First-principles data

monoclinic Sn2P3O10 in No. 8, constrained to the Pb2P3O10 lattice | PBEsol (remark: doubtful: the average over energy may be far from the value at the Fermi level itself, and can even change the other way) | density of states within about 0.4 eV of the Fermi energy: 0.222 states/eV per atom